DFT results

tetragonal V2NaF6 [P42nm, No. 102] by r2SCAN+U -> magnetic moment 0.56 μ_B/atom
Cs2Fe5O8 [P3m1] by r2SCAN+rVV10 -> volume per atom 14.5 Å3/atom
monoclinic Cr12LaB6 [C2/m, No. 12] by r2SCAN meta-GGA -> largest atomic magnetic moment 0.87 μ_B, saturation magnetization 0.00 T, abs((N_↑ − N_↓)/(N_↑ + N_↓)) at EF 0.0 %
Ni3TeO6 [R3] by r2SCAN+U -> ferromagnetic stabilization energy at fixed geometry -11.0 meV per magnetic atom, Δ(E_AFM − EFM) per +1% volumetric strain 0.18 meV per magnetic atom, relative volume excess of the ferromagnetic state over the antiparallel spin state 0.05 %, FM/AFM ratio of local magnetic moment magnitudes 1.01, relative decrease in the AFM stabilization energy for a 1% volume expansion 1.7 %, AFM stabilization energy relative to FM order at identical geometry 11 meV per magnetic atom
tetragonal GaLi2NaP2 [P-4m2, No. 115] by r2SCAN meta-GGA -> r2SCAN-calculated ε_inf 7.73
tetragonal Li6AsF3 [P4/nmm, No. 129] by HSE06 hybrid DFT -> calculated minimum direct band gap 1.40 eV
monoclinic Ga2Zn3PbO8 [C2/m, No. 12] by r2SCAN meta-GGA -> volume per atom 11.3 Å3/atom
LiBeF3 [I41/a] by r2SCAN0 -> calculated minimum direct band gap 12.39 eV, crystal density 2.86 g/cm3, energy relative to the most stable decomposition products 73 meV per atom
monoclinic ReSrO2F2 [Pc, No. 7] by r2SCAN meta-GGA -> magnetic moment 0.00 μ_B/atom
TlSrIO6 [P6322] by r2SCAN meta-GGA -> calculated E_gap 2.14 eV
trigonal Pt2BiTe3 [P3m1, No. 156] by optB86b-vdW -> formation energy -0.35 eV atom⁻¹
cubic Co3Nb3N [Fd-3m, No. 227] by DFT (PBEsol) -> volume per atom 12.3 Å3/atom
rhombohedral FeLaO3 by r2SCAN meta-GGA -> magnetic moment 0.00 μ_B/atom; vs expt.: FeLaO3 (orthorhombic perovskite, Pnma): saturation moment per atom 0.0088 μB (single crystal, in a saturating field, weak ferromagnetic moment of canted antiferromagnet, bulk)
triclinic RuMnO3 [P-1, No. 2] by r2SCAN+rVV10 -> formation energy -1.55 eV atom⁻¹
triclinic Mn4Li5O10 [P1, No. 1] by r2SCAN+U -> volume per atom 8.8 Å3/atom
monoclinic MnHAsO3 [P21, No. 4] by r2SCAN+U -> largest atomic magnetic moment 4.04 μ_B, saturation magnetization 0.00 T, energy advantage of parallel spin alignment over the best alternative arrangement -20 meV per magnetic atom